First-principles data

Within r2SCAN meta-GGA, a nitrogen-on-oxygen substitution (N_O) in ordered Hf0.5Zr0.5O2 [P21, monoclinic] (an ordered alloy, on the 2a site with 2 Zr + 1 Hf + 1 O neighbours at a mean 2.21 Å) is found to have a distance from the N atom to its nearest neighbour, O (charge +5) of 1.29 Å, a displacement of the N atom from the lattice site (charge +5) of 1.88 Å, a distance from the N atom to its nearest neighbour, O (charge +4) of 1.34 Å and a displacement of the N atom from the lattice site (charge +4) of 1.58 Å.
A nitrogen interstitial (N_i) in beta-gallia [C2/m, monoclinic] was studied in r2SCAN meta-GGA, where its distance from the N atom to its nearest neighbour, O (charge +3) equals 1.21 Å, its distance from the N atom to its nearest neighbour, O (charge +2) equals 1.18 Å, its distance from the N atom to its nearest neighbour, O (charge +1) equals 1.24 Å, its distance from the N atom to its nearest neighbour, O (charge 0) equals 1.34 Å and its distance from the N atom to its nearest neighbour, O (charge -1) equals 1.48 Å.